Computed values

Task: estimate the RPBE//rev-vdW-DF2 result for the reaction Al(CH3)3I* → Al(CH3)3* + I* on Mo(110) (remark: this method puts whole depositions too far uphill; an adsorbate has partly split; a pose with a barely broken bond is lower).
Answer: reaction energy (each species adsorbed separately) -0.99 eV

Task: estimate the RPBE//rev-vdW-DF2 result for CCHCCHC* dissociation into CHCCHC* and C* on Ru(10-11) (remark: not checked against measurements).
Answer: reaction energy (each species adsorbed separately) -0.72 eV